Computed values

1. NiBi4 (space group P4/nbm): r2SCAN+rVV10 ⟨V_Bader⟩(Ni) 15.1 Å^3, ⟨V_Bader⟩(Bi) 29.7 Å^3
2. La2NiGa2 (space group C2/m, No. 12): DFT (r2SCAN) ⟨V_Bader⟩(La) 24.8 Å^3, ⟨V_Bader⟩(Ni) 19.6 Å^3, ⟨V_Bader⟩(Ga) 25.4 Å^3
3. CrNi6Al (space group P4/mmm, No. 123): DFT (r2SCAN) ⟨V_Bader⟩(Cr) 9.6 Å^3, ⟨V_Bader⟩(Ni) 12.1 Å^3, ⟨V_Bader⟩(Al) 5.1 Å^3
4. La2InRhO6 (space group P21/c, No. 14): DFT (r2SCAN) ⟨V_Bader⟩(La) 17.8 Å^3, ⟨V_Bader⟩(In) 11.0 Å^3, ⟨V_Bader⟩(Rh) 11.8 Å^3, ⟨V_Bader⟩(O) 12.4 Å^3
5. Mg3CuAg2In3 (space group P-62m, No. 189): DFT (r2SCAN) ⟨V_Bader⟩(Mg) 6.8 Å^3, ⟨V_Bader⟩(Cu) 18.5 Å^3, ⟨V_Bader⟩(Ag) 28.9 Å^3, ⟨V_Bader⟩(In) 26.2 Å^3
6. SrAu6Zn3 (space group P21/c, No. 14): DFT (r2SCAN) ⟨V_Bader⟩(Sr) 17.7 Å^3, ⟨V_Bader⟩(Au) 22.1 Å^3, ⟨V_Bader⟩(Zn) 12.9 Å^3
7. V6SiC3 (space group P21/m, No. 11): DFT (r2SCAN) ⟨V_Bader⟩(V) 9.6 Å^3, ⟨V_Bader⟩(Si) 16.7 Å^3, ⟨V_Bader⟩(C) 11.2 Å^3
8. AgRuO3 (space group R-3): DFT (r2SCAN) ⟨V_Bader⟩(Ag) 17.2 Å^3, ⟨V_Bader⟩(Ru) 10.1 Å^3, ⟨V_Bader⟩(O) 12.0 Å^3